Calculated properties

Task: estimate the r²SCAN result for an O atom (neighbours Zn at 1.89 Å (which has 4 O), Zn at 1.98 Å (5 O), In at 2.13 Å (6 O), In at 2.22 Å (4 O); 3.19 Å from the defect) at an O vacancy (charge 0; the missing O was bonded to 2 In and 2 Zn; nearest metals Zn at 1.5 Å, In at 1.9 Å, In at 2.4 Å, Zn at 2.6 Å and Zn at 3.0 Å) in amorphous In-Zn-O with In:Zn = 1:3 (remark: such values missed their lab check; a learned potential made the glass; it may ionize in a larger cell; includes a lasting rearrangement of the glass; the sign means little, as η is near 1).
Answer: ¹⁷O quadrupolar coupling constant C_Q 2.48 MHz and electric field gradient asymmetry parameter 0.82

Q: What does r²SCAN give for an O atom (bonded to 1 In, 1 Ga and 3 Zn; 2.61 Å from the defect) at an O vacancy holding two H (charge 0; as two H on metals; the missing O was bonded to 1 Ga and 3 Zn; nearest metals Zn at 1.7 Å, Zn at 1.9 Å, Zn at 2.5 Å, Ga at 3.1 Å and In at 3.4 Å) in InGaZnO4 in the amorphous state (remark: such values missed their lab check; a learned potential made the glass; the sign means little, as η is near 1)?
A: The ¹⁷O quadrupolar coupling constant C_Q is 2.28 MHz and the electric field gradient asymmetry parameter is 0.99.

Task: estimate the LAK on r2SCAN geometries result for an O atom (bonded to 2 In, 1 Ga and 1 Zn; 3.85 Å from the defect) at interstitial H (charge -1; as H on metal; nearest metals Zn at 1.7 Å, Ga at 1.7 Å, Zn at 2.9 Å, Zn at 3.0 Å and In at 3.3 Å) in amorphous oxide with a metal composition of In:Ga:Zn = 1:1:2 (remark: such values missed their lab check; a learned potential made the glass; usually not the lowest form at this charge; includes a lasting rearrangement of the glass).
Answer: ¹⁷O quadrupolar coupling constant C_Q 2.83 MHz

Task: estimate the LAK on r2SCAN geometries result for an O atom (of a hydroxyl; neighbours Ga at 1.90 Å (which has 4 O), Zn at 1.99 Å (4 O), Zn at 2.19 Å (4 O); H at 1.005 Å; 1.01 Å from the defect) at interstitial H (charge -1; as a hydroxyl; nearest metals Ga at 2.4 Å, Zn at 2.4 Å, Ga at 2.7 Å, Ga at 2.9 Å and Ga at 2.9 Å) in amorphous Ga-Zn-O with Ga:Zn = 2:1 (remark: such values missed their lab check; a learned potential made the glass; metals trap two of the electrons, and in HSE06 such forms are almost never as stable as charge +1; includes a lasting rearrangement of the glass).
Answer: ¹⁷O quadrupolar coupling constant C_Q -4.34 MHz and electric field gradient asymmetry parameter 0.78

Task: estimate the HSE06 on r2SCAN geometries result for an O atom (bonded to 4 Zn at 1.92 to 2.03 Å) in amorphous In-Zn oxide (In:Zn = 1:2) (defect-free, quenched sample 2) (remark: such values missed their lab check; a learned potential made the glass).
Answer: ¹⁷O quadrupolar coupling constant C_Q 1.42 MHz

Q: What does HSE06 on r2SCAN geometries give for an O atom (of a hydroxyl; neighbours In at 2.07 Å (which has 4 O), In at 2.18 Å (5 O); H at 0.981 Å; 0.98 Å from the defect) at interstitial H (charge +1; as a hydroxyl; nearest metals In at 2.6 Å, In at 2.7 Å, Ga at 2.8 Å, In at 2.8 Å and Ga at 2.9 Å) in amorphous In-Ga-O with In:Ga = 1:1 (remark: such values missed their lab check; a learned potential made the glass; the sign means little, as η is near 1)?
A: The ¹⁷O quadrupolar coupling constant C_Q is 5.43 MHz and the electric field gradient asymmetry parameter is 0.95.

Task: estimate the r2SCAN with semicore states result for an O atom (bonded to 2 In and 1 Zn at 1.90 to 2.07 Å) in amorphous In-Ga-Zn oxide (In:Ga:Zn = 1:1:4) (defect-free, quenched sample 2) (remark: such values missed their lab check; a learned potential made the glass).
Answer: ¹⁷O quadrupolar coupling constant C_Q 4.50 MHz

Q: What does LAK on r2SCAN geometries give for an O atom (bonded to 2 In, 1 Ga and 1 Zn at 1.93 to 2.31 Å) in amorphous oxide with a metal composition of In:Ga:Zn = 3:1:2 (defect-free, quenched sample 1) (remark: such values missed their lab check; a learned potential made the glass; the sign means little, as η is near 1)?
A: The ¹⁷O quadrupolar coupling constant C_Q is 4.23 MHz.

Task: estimate the LAK on r2SCAN geometries result for an O atom (bonded to 1 Ga and 2 Zn at 1.82 to 1.90 Å) in amorphous Ga-Zn-O with Ga:Zn = 1:2 (defect-free, quenched sample 2) (remark: such values missed their lab check; a learned potential made the glass).
Answer: ¹⁷O quadrupolar coupling constant C_Q 4.67 MHz

Task: estimate the r2SCAN with semicore states result for an O atom (bonded to 3 In at 2.06 to 2.10 Å) in amorphous In-Ga oxide (In:Ga = 3:1) (defect-free, quenched sample 1) (remark: such values missed their lab check; a learned potential made the glass).
Answer: ¹⁷O quadrupolar coupling constant C_Q 6.03 MHz

Task: estimate the r2SCAN with semicore states result for an O atom (bonded to 1 Ga and 2 Zn at 1.83 to 1.94 Å) in amorphous Ga-Zn oxide (Ga:Zn = 1:5) (defect-free, quenched sample 1) (remark: such values missed their lab check; a learned potential made the glass).
Answer: ¹⁷O quadrupolar coupling constant C_Q 5.26 MHz

Q: What does r²SCAN give for an O atom (bonded to 4 In; 2.41 Å from the defect) at an O vacancy holding two H (charge +2; as one H on metal and a hydroxyl; the missing O was bonded to 3 In; nearest metals In at 1.9 Å, In at 2.1 Å, In at 2.3 Å, In at 3.1 Å and Ga at 3.3 Å) in amorphous In-Ga-Zn oxide (In:Ga:Zn = 2:1:1) (remark: such values missed their lab check; a learned potential made the glass)?
A: The ¹⁷O quadrupolar coupling constant C_Q is -1.57 MHz and the electric field gradient asymmetry parameter is 0.64.

Task: estimate the LAK on r2SCAN geometries result for an O atom (bonded to 3 In and 1 Ga; 2.24 Å from the defect) at interstitial H (charge +1; as a hydroxyl; nearest metals Ga at 2.4 Å, Zn at 2.6 Å, In at 2.7 Å, Ga at 2.8 Å and In at 2.9 Å) in amorphous oxide with a metal composition of In:Ga:Zn = 2:2:1 (remark: such values missed their lab check; a learned potential made the glass).
Answer: ¹⁷O quadrupolar coupling constant C_Q -2.77 MHz

Task: estimate the LAK on r2SCAN geometries result for an O atom (bonded to 1 In, 1 Ga and 1 Zn; 3.26 Å from the defect) at interstitial H (charge +1; as a hydroxyl; nearest metals Ga at 2.4 Å, Zn at 2.5 Å, Ga at 3.1 Å, In at 3.2 Å and Zn at 3.7 Å) in amorphous oxide with a metal composition of In:Ga:Zn = 3:2:1 (remark: such values missed their lab check; a learned potential made the glass).
Answer: ¹⁷O quadrupolar coupling constant C_Q 4.79 MHz

Task: estimate the LAK on r2SCAN geometries result for an O atom (bonded to 2 In and 1 Ga; 2.63 Å from the defect) at an O vacancy (charge 0; the missing O was bonded to 1 In, 1 Ga and 1 Zn; nearest metals Ga at 1.5 Å, In at 1.7 Å, Zn at 2.3 Å, In at 3.2 Å and Zn at 3.4 Å) in amorphous In-Ga-Zn oxide (In:Ga:Zn = 4:2:3) (remark: such values missed their lab check; a learned potential made the glass).
Answer: ¹⁷O quadrupolar coupling constant C_Q 4.46 MHz

Q: What does HSE06 on r2SCAN geometries give for an O atom (bonded to 1 Ga and 3 Zn; 3.01 Å from the defect) at an O vacancy holding one H (charge +1; as H on metal; the missing O was bonded to 1 Ga and 2 Zn; nearest metals Ga at 1.9 Å, Zn at 2.0 Å, Zn at 2.3 Å, In at 3.0 Å and Ga at 3.4 Å) in amorphous oxide with a metal composition of In:Ga:Zn = 5:1:3 (remark: such values missed their lab check; a learned potential made the glass)?
A: The ¹⁷O quadrupolar coupling constant C_Q is -1.51 MHz.

Task: estimate the HSE06 on r2SCAN geometries result for an O atom (of a hydroxyl; neighbours In at 2.18 Å (which has 5 O), In at 2.19 Å (5 O); H at 0.982 Å; 0.98 Å from the defect) at interstitial H (charge +1; as a hydroxyl; nearest metals In at 2.6 Å, In at 2.6 Å, In at 3.0 Å, In at 3.1 Å and In at 3.2 Å) in amorphous oxide with a metal composition of In:Ga:Zn = 10:1:1 (remark: such values missed their lab check; a learned potential made the glass; includes a lasting rearrangement of the glass; the sign means little, as η is near 1).
Answer: ¹⁷O quadrupolar coupling constant C_Q 5.85 MHz and electric field gradient asymmetry parameter 0.78

Task: estimate the r²SCAN result for an O atom (bonded to 1 In, 2 Ga and 1 Zn; 3.82 Å from the defect) at interstitial H (charge +1; as a hydroxyl; nearest metals Ga at 2.4 Å, Zn at 2.6 Å, In at 2.6 Å, Ga at 2.7 Å and Zn at 2.9 Å) in amorphous oxide with a metal composition of In:Ga:Zn = 1:3:2 (remark: such values missed their lab check; a learned potential made the glass).
Answer: ¹⁷O quadrupolar coupling constant C_Q -2.04 MHz and electric field gradient asymmetry parameter 0.68

Q: What does HSE06 on r2SCAN geometries give for an O atom (bonded to 4 In at 2.16 to 2.34 Å) in amorphous In-Zn oxide (In:Zn = 5:1) (defect-free, quenched sample 1) (remark: such values missed their lab check; a learned potential made the glass)?
A: The ¹⁷O quadrupolar coupling constant C_Q is 1.07 MHz.

Task: estimate the r2SCAN with semicore states result for an O atom (bonded to 4 In at 2.09 to 2.25 Å) in In2O3 in the amorphous state (defect-free, quenched sample 4) (remark: such values missed their lab check; a learned potential made the glass).
Answer: ¹⁷O quadrupolar coupling constant C_Q -2.55 MHz

Task: estimate the HSE06 on r2SCAN geometries result for an O atom (bonded to 1 In, 1 Ga and 1 Zn; 3.51 Å from the defect) at an O vacancy holding one H (charge +1; as H on metal; the missing O was bonded to 1 In, 1 Ga and 1 Zn; nearest metals Ga at 1.8 Å, In at 2.0 Å, Zn at 2.8 Å, In at 3.4 Å and Zn at 3.7 Å) in amorphous In-Ga-Zn oxide (In:Ga:Zn = 5:1:6) (remark: such values missed their lab check; a learned potential made the glass).
Answer: ¹⁷O quadrupolar coupling constant C_Q 4.38 MHz

Task: estimate the r2SCAN with semicore states result for an O atom (bonded to 4 In at 2.18 to 2.32 Å) in amorphous oxide with a metal composition of In:Ga:Zn = 3:1:1 (defect-free, quenched sample 2) (remark: such values missed their lab check; a learned potential made the glass).
Answer: ¹⁷O quadrupolar coupling constant C_Q -1.81 MHz

Q: What does HSE06 on r2SCAN geometries give for an O atom (bonded to 2 In and 1 Ga at 1.95 to 2.27 Å) in amorphous In-Ga oxide (In:Ga = 1:2) (defect-free, quenched sample 1) (remark: such values missed their lab check; a learned potential made the glass)?
A: The ¹⁷O quadrupolar coupling constant C_Q is 5.46 MHz.

Q: What does r²SCAN give for an O atom (bonded to 3 In and 1 Zn; 2.71 Å from the defect) at an O vacancy holding one H (charge +1; as H on metal; the missing O was bonded to 3 In and 1 Zn; nearest metals In at 2.0 Å, In at 2.3 Å, In at 2.5 Å, Zn at 2.6 Å and Zn at 2.6 Å) in amorphous In-Zn-O with In:Zn = 1:1 (remark: such values missed their lab check; a learned potential made the glass)?
A: The ¹⁷O quadrupolar coupling constant C_Q is 3.20 MHz and the electric field gradient asymmetry parameter is 0.74.

Task: estimate the LAK on r2SCAN geometries result for an O atom (bonded to 2 In and 1 Ga; 3.23 Å from the defect) at interstitial H (charge -1; as H on metal; nearest metals In at 1.8 Å, In at 2.6 Å, In at 3.2 Å, In at 3.4 Å and Ga at 3.4 Å) in amorphous In-Ga-Zn oxide (In:Ga:Zn = 1:2:1) (remark: such values missed their lab check; a learned potential made the glass; usually not the lowest form at this charge).
Answer: ¹⁷O quadrupolar coupling constant C_Q 3.74 MHz

Task: estimate the LAK on r2SCAN geometries result for an O atom (bonded to 2 In and 2 Ga; 3.11 Å from the defect) at an O vacancy holding two H (charge 0; as two H on metals; the missing O was bonded to 1 In and 3 Ga; nearest metals Ga at 2.1 Å, Ga at 2.1 Å, In at 2.3 Å, Ga at 2.8 Å and In at 3.5 Å) in amorphous In-Ga-O with In:Ga = 1:5 (remark: such values missed their lab check; a learned potential made the glass).
Answer: ¹⁷O quadrupolar coupling constant C_Q 3.91 MHz

Q: What does HSE06 on r2SCAN geometries give for an O atom (bonded to 3 Ga; 3.09 Å from the defect) at interstitial H (charge +1; as a hydroxyl; nearest metals Ga at 2.5 Å, Ga at 2.6 Å, Ga at 2.6 Å, Ga at 3.2 Å and Ga at 3.3 Å) in Ga2O3 in the amorphous state (remark: such values missed their lab check; a learned potential made the glass)?
A: The ¹⁷O quadrupolar coupling constant C_Q is 6.52 MHz.

Q: What does HSE06 on r2SCAN geometries give for an O atom (bonded to 1 In and 2 Ga; 2.56 Å from the defect) at interstitial H (charge +1; as a hydroxyl; nearest metals Ga at 2.4 Å, In at 2.6 Å, In at 2.9 Å, Zn at 3.0 Å and Ga at 3.1 Å) in amorphous oxide with a metal composition of In:Ga:Zn = 2:3:1 (remark: such values missed their lab check; a learned potential made the glass; includes a lasting rearrangement of the glass)?
A: The ¹⁷O quadrupolar coupling constant C_Q is 5.43 MHz.